Simulation summary

MgCd3S3Se (11-20) surface (P3m1, trigonal), 4.1-Å-thick slab
functional: HSE06
ionization potential (IP): 6.80 eV

CsBi2F7, thin film exposing the (100) face, film thickness ~7 Å, plane indexed on the ordered lattice, Br replacing the outermost F atoms
functional: HSE06
ionization potential (IP): 7.90 eV

CaBiO3 (010) surface (P2_1/c, monoclinic), 9.0-Å-thick slab
functional: HSE06
ionization potential (IP): 6.04 eV

SrMn2F6 (10-11) surface (P-31m, trigonal), 10.5-Å-thick slab
functional: r2SCAN+rVV10
ionization potential (IP): 5.07 eV